DFT results

PBE0-D3(BJ)//ωB97X-D3(BJ) run on the gas-phase dissociative ionization e⁻ + CuCl(NH2) → CuCl + NH2⁺ + 2 e⁻ (remark: not checked against measurements; the double hybrid and the other functionals disagree) finished: 0 K thermochemical threshold energy = 13.52 eV
PBE0-D3(BJ)//ωB97X-D3(BJ) run on dissociative electron ionisation of an isolated BHBr2 molecule into BBr2⁺, atomic hydrogen and 2 outgoing electrons (remark: not checked against measurements) finished: 0 K thermochemical threshold energy = 11.43 eV
ωB97M-V//ωB97X-D3(BJ) run on gas-phase dissociative ionization e⁻ + CoCp → Co⁺ + Cp + 2 e⁻ (remark: not checked against measurements; unsure, as CCSD(T) disagrees) finished: 0 K thermochemical threshold energy = 10.33 eV
PBE0-D3(BJ)//ωB97X-D3(BJ) run on gas-phase DEA reaction ZrOBr + e⁻ → ZrO⁻ + Br (remark: not checked against measurements) finished: 0 K thermochemical threshold energy = 3.12 eV
ωB97M-V//ωB97X-D3(BJ) run on the gas-phase dissociative ionization e⁻ + AlF2I → AlFI⁺ + F + 2 e⁻ (remark: not checked against measurements) finished: 0 K thermochemical threshold energy = 14.25 eV
CCSD(T)//ωB97X-D3(BJ) run on gas-phase dissociative electron attachment e⁻ + SiMe2(nBu) → SiMe(nBu)⁻ + CH3 (remark: not checked against measurements) finished: 0 K thermochemical threshold energy = 2.15 eV
B2GP-PLYP-D3(BJ)//ωB97X-D3(BJ) run on electron-impact ion-pair formation from gas-phase PHCl2 giving PHCl⁺ and Cl⁻ (remark: not checked against measurements) finished: 0 K thermochemical threshold energy = 8.79 eV
B2GP-PLYP-D3(BJ)//ωB97X-D3(BJ) run on gas-phase ion-pair formation e⁻ + PCl2(NHtBu) → PCl(NHtBu)⁺ + Cl⁻ + e⁻ (remark: not checked against measurements) finished: 0 K thermochemical threshold energy = 6.40 eV
B2GP-PLYP-D3(BJ)//ωB97X-D3(BJ) run on the gas-phase dissociative electron attachment e⁻ + GeMeCl → GeMe + Cl⁻ (remark: not checked against measurements) finished: 0 K thermochemical threshold energy = 0.63 eV
ωB97M-V//ωB97X-D3(BJ) run on gas-phase ion-pair formation e⁻ + NHiPr → MeCH=NH⁺ + CH3⁻ + e⁻, parent molecule: isopropylaminyl radical (remark: not checked against measurements) finished: 0 K thermochemical threshold energy = 10.04 eV
r2SCAN-D4//ωB97X-D3(BJ) run on gas-phase dissociative ionization e⁻ + FeCpCl(CO)2 → FeCp(CO)2 + Cl⁺ + 2 e⁻ (remark: not checked against measurements) finished: 0 K thermochemical threshold energy = 16.01 eV
PBE0-D3(BJ)//ωB97X-D3(BJ) run on dissociative (e,2e) reaction of gas-phase GaCl(PH3) leading to neutral Ga(PH3) and the Cl⁺ ion (remark: not checked against measurements) finished: 0 K thermochemical threshold energy = 17.56 eV
r2SCAN-D4//ωB97X-D3(BJ) run on gas-phase dissociative ionization e⁻ + AlMe(NiPr2) → Al(NiPr2)⁺ + CH3 + 2 e⁻ (remark: not checked against measurements) finished: 0 K thermochemical threshold energy = 8.87 eV
r2SCAN-D4//ωB97X-D3(BJ) run on electron-impact ion-pair formation from gas-phase CoOBr giving CoO⁺ and Br⁻ (remark: not checked against measurements) finished: 0 K thermochemical threshold energy = 9.02 eV
B2GP-PLYP-D3(BJ)//ωB97X-D3(BJ) run on the gas-phase dissociative electron attachment e⁻ + TeH(OMe) → TeH⁻ + OCH3 (remark: not checked against measurements) finished: 0 K thermochemical threshold energy = 0.06 eV
PBE0-D3(BJ)//ωB97X-D3(BJ) run on gas-phase ion-pair formation e⁻ + GaMe(hfac) → Ga(hfac)⁻ + CH3⁺ + e⁻, hfac: hexafluoroacetylacetonato (remark: not checked against measurements) finished: 0 K thermochemical threshold energy = 9.58 eV
B2GP-PLYP-D3(BJ)//ωB97X-D3(BJ) run on dissociative (e,2e) reaction of gas-phase C2F5 leading to neutral C2F4 and the F⁺ ion, parent molecule: pentafluoroethyl radical (remark: not checked against measurements) finished: 0 K thermochemical threshold energy = 20.48 eV
r2SCAN-D4//ωB97X-D3(BJ) run on gas-phase dissociative ionization e⁻ + Ti(C5Me5)(OMe)2 → Ti(C5Me5)(OMe) + OCH3⁺ (rearranged) + 2 e⁻ (remark: not checked against measurements) finished: 0 K thermochemical threshold energy = 11.89 eV
PBE0-D3(BJ)//ωB97X-D3(BJ) run on dissociative (e,2e) reaction of gas-phase CBr2I leading to neutral CBr2 and the I⁺ ion (remark: not checked against measurements) finished: 0 K thermochemical threshold energy = 12.30 eV
B2GP-PLYP-D3(BJ)//ωB97X-D3(BJ) run on the gas-phase ion-pair formation e⁻ + SiFCl2 → SiFCl⁺ + Cl⁻ + e⁻ (remark: not checked against measurements) finished: 0 K thermochemical threshold energy = 9.23 eV
ωB97M-V//ωB97X-D3(BJ) run on electron-impact ion-pair formation from gas-phase CoH2 giving CoH⁺ and H⁻ (remark: not checked against measurements) finished: 0 K thermochemical threshold energy = 9.66 eV
r2SCAN-D4//ωB97X-D3(BJ) run on gas-phase ion-pair formation e⁻ + GaF3(PMe3) → GaF3⁻ + PMe3⁺ + e⁻ (remark: not checked against measurements) finished: 0 K thermochemical threshold energy = 7.35 eV
PBE0-D3(BJ)//ωB97X-D3(BJ) run on dissociative (e,2e) reaction of gas-phase SnF3(OH) leading to neutral SnF2(OH) and the F⁺ ion (remark: not checked against measurements) finished: 0 K thermochemical threshold energy = 21.88 eV
r2SCAN-D4//ωB97X-D3(BJ) run on reaction Pt(CO)3(PH3)(g) + e⁻ → Pt(CO)2(PH3)(g) + CO⁺(g) + 2e⁻ (remark: not checked against measurements) finished: 0 K thermochemical threshold energy = 14.77 eV
r2SCAN-D4//ωB97X-D3(BJ) run on the gas-phase dissociative electron attachment e⁻ + CNMe → CH2NC⁻ + H, parent molecule: methyl isocyanide (remark: not checked against measurements) finished: 0 K thermochemical threshold energy = 2.81 eV
PBE0-D3(BJ)//ωB97X-D3(BJ) run on the gas-phase dissociative electron attachment e⁻ + SnMe2Br2 → SnMe2Br + Br⁻ (remark: not checked against measurements) finished: 0 K thermochemical threshold energy = 0.20 eV
ωB97M-V//ωB97X-D3(BJ) run on the gas-phase dissociative ionization e⁻ + SiO(OH) → Si(OH) + O⁺ + 2 e⁻ (remark: not checked against measurements) finished: 0 K thermochemical threshold energy = 19.42 eV
B2GP-PLYP-D3(BJ)//ωB97X-D3(BJ) run on gas-phase dissociative ionization e⁻ + InMe2(NSi2H6) → InMe(NSi2H6) + CH3⁺ + 2 e⁻ (remark: not checked against measurements) finished: 0 K thermochemical threshold energy = 12.41 eV
r2SCAN-D4//ωB97X-D3(BJ) run on gas-phase dissociative ionization e⁻ + SiMe(SiH3) → SiMe + SiH3⁺ + 2 e⁻ (remark: not checked against measurements) finished: 0 K thermochemical threshold energy = 10.74 eV
ωB97M-V//ωB97X-D3(BJ) run on gas-phase ion-pair formation e⁻ + AlCl3(NHMe2) → AlCl3⁻ + HNMe2⁺ + e⁻ (remark: not checked against measurements) finished: 0 K thermochemical threshold energy = 8.81 eV
B2GP-PLYP-D3(BJ)//ωB97X-D3(BJ) run on the gas-phase dissociative ionization e⁻ + BCl2I → BCl2⁺ + I + 2 e⁻ (remark: not checked against measurements) finished: 0 K thermochemical threshold energy = 10.69 eV
B2GP-PLYP-D3(BJ)//ωB97X-D3(BJ) run on the gas-phase dissociative ionization e⁻ + Ni(MeCp)H → Ni(MeCp)⁺ + H + 2 e⁻ (remark: not checked against measurements; a ground state's spin is unsure) finished: 0 K thermochemical threshold energy = 9.45 eV